Simulation summary

Q: What does hybrid DFT (HSE06) give for Mg2PbCl6 (space group P-31m) (+3% biaxial strain in the (0001) plane, other dimensions held)?
A: The calculated band gap is 5.16 eV.

Q: What does r2SCAN+D3(BJ) give for V2ReS6 (space group Cm)?
A: The calculated band gap is 0.00 eV.

Task: estimate the DFT-PBEsol result for V2Co3Ni (space group C2).
Answer: calculated band gap 0.00 eV

Task: estimate the DD-PBE0 result for monoclinic potassium cyanide (KCN) (space group No. 9) (under 1 GPa).
Answer: calculated band gap 9.76 eV